First-principles data

- amorphous GaZnO_x (Ga/Zn = 1/1), O atom (neighbours Ga at 1.84 Å (which has 3 O), Ga at 1.87 Å (4 O), Zn at 2.09 Å (5 O); 2.57 Å from the defect) at an O vacancy (charge +1; the missing O was bonded to 2 Ga and 2 Zn; nearest metals Zn at 1.9 Å, Ga at 2.0 Å, Ga at 2.5 Å, Zn at 2.6 Å and Zn at 3.1 Å): HSE06 on r²SCAN geometries (remark: not checked against measurements; a learned potential made the glass; this form is never the stable one in HSE06) one-third of the trace of the ¹⁷O hyperfine tensor -58.1 MHz, ¹⁷O HFC tensor principal value of least magnitude -50.2 MHz, intermediate-magnitude principal value of the ¹⁷O hyperfine tensor -50.8 MHz, principal ¹⁷O hyperfine coupling constant of largest magnitude -73.4 MHz
- amorphous InGaZnO4 cooled from the melt at 270 K/ps, O atom (neighbours Ga at 1.78 Å (which has 4 O), Zn at 1.93 Å (4 O), In at 2.21 Å (5 O); 4.03 Å from the defect) at an O vacancy holding one H (charge 0; as H on metal; the missing O was bonded to 1 In, 1 Ga and 2 Zn; nearest metals Ga at 1.8 Å, Zn at 2.1 Å, In at 2.4 Å, Zn at 2.6 Å and Ga at 2.6 Å): HSE06 on r²SCAN geometries (remark: not checked against measurements; a learned potential made the glass; this form is never the stable one in HSE06) one-third of the trace of the ¹⁷O hyperfine tensor -25.3 MHz, ¹⁷O HFC tensor principal value of least magnitude -14.5 MHz, intermediate-magnitude principal value of the ¹⁷O hyperfine tensor -14.5 MHz, principal ¹⁷O hyperfine coupling constant of largest magnitude -47.1 MHz
- amorphous InGaO_x (In/Ga = 1/5), O atom (neighbours Ga at 1.85 Å (which has 3 O), Ga at 1.93 Å (5 O), Ga at 2.04 Å (6 O); 3.45 Å from the defect) at interstitial H (charge 0; as a hydroxyl; nearest metals Ga at 2.1 Å, Ga at 2.4 Å, In at 2.7 Å, Ga at 2.7 Å and Ga at 3.3 Å): HSE06 on r²SCAN geometries (remark: not checked against measurements; a learned potential made the glass; this form is never the stable one in HSE06) one-third of the trace of the ¹⁷O hyperfine tensor -51.8 MHz, ¹⁷O HFC tensor principal value of least magnitude -39.7 MHz, intermediate-magnitude principal value of the ¹⁷O hyperfine tensor -39.9 MHz, principal ¹⁷O hyperfine coupling constant of largest magnitude -75.7 MHz
- amorphous In-Ga-Zn oxide (In:Ga:Zn = 2:1:2), O atom (neighbours Ga at 1.86 Å (which has 4 O), Zn at 2.11 Å (4 O), Zn at 2.30 Å (5 O), In at 2.39 Å (6 O); 2.46 Å from the defect) at interstitial H (charge 0; as H on metal; nearest metals Zn at 1.7 Å, Ga at 2.0 Å, In at 2.9 Å, In at 3.0 Å and Ga at 3.2 Å): HSE06 on r²SCAN geometries (remark: a learned potential made the glass; the structure isn't a minimum in HSE06; this form is never the stable one in HSE06) one-third of the trace of the ¹⁷O hyperfine tensor -32.7 MHz, ¹⁷O HFC tensor principal value of least magnitude -4.0 MHz, intermediate-magnitude principal value of the ¹⁷O hyperfine tensor -4.7 MHz, principal ¹⁷O hyperfine coupling constant of largest magnitude -89.4 MHz
- In-Ga-Zn oxide (amorphous, 5:1:6 metal atomic ratio), O atom (neighbours Zn at 1.96 Å (which has 4 O), Zn at 2.13 Å (4 O), In at 2.17 Å (5 O), In at 2.30 Å (4 O); 2.91 Å from the defect) at an O vacancy holding one H (charge 0; as H on metal; the missing O was bonded to 2 In and 2 Zn; nearest metals In at 1.8 Å, In at 2.0 Å, In at 2.5 Å, Zn at 2.5 Å and Zn at 2.8 Å): HSE06 on r²SCAN geometries (remark: not checked against measurements; a learned potential made the glass; it may ionize in a larger cell; this form is never the stable one in HSE06) one-third of the trace of the ¹⁷O hyperfine tensor -64.7 MHz, ¹⁷O HFC tensor principal value of least magnitude -54.5 MHz, intermediate-magnitude principal value of the ¹⁷O hyperfine tensor -54.7 MHz, principal ¹⁷O hyperfine coupling constant of largest magnitude -84.8 MHz
- In-Ga-Zn oxide (amorphous, 1:3:2 metal atomic ratio), O atom (neighbours Ga at 1.85 Å (which has 3 O), Zn at 1.91 Å (5 O), Ga at 2.15 Å (5 O), In at 2.28 Å (6 O); 3.18 Å from the defect) at an O vacancy holding one H (charge 0; as H on metal; the missing O was bonded to 2 Ga and 1 Zn; nearest metals Ga at 1.8 Å, Ga at 1.9 Å, Zn at 2.6 Å, Ga at 3.5 Å and Zn at 3.6 Å): r2SCAN (remark: not checked against measurements; a learned potential made the glass; this form is never the stable one in HSE06) one-third of the trace of the ¹⁷O hyperfine tensor -48.2 MHz, ¹⁷O HFC tensor principal value of least magnitude -38.1 MHz, intermediate-magnitude principal value of the ¹⁷O hyperfine tensor -38.3 MHz, principal ¹⁷O hyperfine coupling constant of largest magnitude -68.3 MHz
- amorphous In-Ga oxide (In:Ga = 1:2), O atom (neighbours Ga at 1.94 Å (which has 5 O), In at 2.20 Å (5 O), In at 2.23 Å (6 O); H at 1.81 Å; 1.81 Å from the defect) with the most spin in its sphere at an O vacancy holding two H (charge +1; as two H on metals; the missing O was bonded to 1 In and 2 Ga; nearest metals Ga at 1.8 Å, In at 2.4 Å, In at 3.1 Å, Ga at 3.3 Å and Ga at 3.4 Å): HSE06 on r²SCAN geometries (remark: a learned potential made the glass; this form is never the stable one in HSE06) one-third of the trace of the ¹⁷O hyperfine tensor -99.0 MHz, ¹⁷O HFC tensor principal value of least magnitude -29.0 MHz, intermediate-magnitude principal value of the ¹⁷O hyperfine tensor -31.0 MHz, principal ¹⁷O hyperfine coupling constant of largest magnitude -237 MHz
- amorphous In-Ga-Zn oxide (In:Ga:Zn = 1:1:2), O atom (neighbours Ga at 1.83 Å (which has 3 O), Ga at 1.86 Å (4 O), Zn at 2.05 Å (4 O); 2.79 Å from the defect) at an O vacancy (charge +1; the missing O was bonded to 1 Ga and 3 Zn; nearest metals Ga at 1.8 Å, Zn at 2.1 Å, Zn at 2.2 Å, Zn at 2.2 Å and In at 2.9 Å): HSE06 on r²SCAN geometries (remark: not checked against measurements; a learned potential made the glass; it may ionize in a larger cell; this form is never the stable one in HSE06) one-third of the trace of the ¹⁷O hyperfine tensor -58.1 MHz, ¹⁷O HFC tensor principal value of least magnitude -46.9 MHz, intermediate-magnitude principal value of the ¹⁷O hyperfine tensor -47.1 MHz, principal ¹⁷O hyperfine coupling constant of largest magnitude -80.2 MHz